Computed values

Formula & Space group & System & Method & Remark & Result \\
\hline
Co5Ni3Cu2 & Pm & - & DFT (r2SCAN) & - & lattice parameter a 2.456 angstrom; lattice parameter b 4.035 angstrom; lattice parameter c 10.97 angstrom \\
AlPt₃ & I4/mcm, tetragonal & titanium substituting for aluminum (TiAl), 1/8 substitution & DFT (r2SCAN) & - & density of electronic states g(E) within roughly 0.4 eV on either side of the Fermi level 0.500 states/eV per atom \\
Zn2In3AlO8 & R-3m & neutral O vacancy (next to 3 In and 1 Zn), 28-atom cell, from the pure elements & hybrid DFT (HSE06) & - & formation enthalpy 4.15 eV \\
CuNiSr₂As₂ & P-6m2, hexagonal & neutral copper-on-arsenic antisite defect (CuAs) (next to 3 Cu), simulation box of 24 atoms & hybrid DFT (HSE06) & doubtful & density of electronic states g(E) within roughly 0.4 eV on either side of the Fermi level 0.201 states/eV per atom \\